When tetragonal CuN3(100) surface in No. 141 (terminated by CuN3 over N, from the bulk band edges) is calculated with HSE, the E_vac − E_VBM is 5.14 eV.
We ran HSE on the (001) surface of monoclinic Fe2O2(TeO3) in No. 14 (terminated by O over O and Fe, from the bulk band edges) and found that its E_vac − E_VBM is 7.85 eV.
When monoclinic Ni5O6(131) surface in No. 12 (terminated by O over Ni5O4, from the bulk band edges) is calculated with HSE, the E_vac − E_VBM is 6.22 eV.
We ran r²SCAN on monoclinic InV3O9(100) surface in No. 15 (terminated by half a plane of In over O, from the bulk band edges) and found that its E_vac − E_VBM is 8.37 eV.